First-principles data

ordered Zr0.75Ti0.25O2 (P-43m) ((001) in-plane biaxial strain of +1.2%) was studied in PBEsol (remark: doubtful), where its directional harmonic mean hole mass ⟨1/mh*⟩⁻¹ equals 2.553 m₀.

NiCo4 (I4/mmm) was studied in PBEsol, where its net magnetization equals 1.42 μB/atom.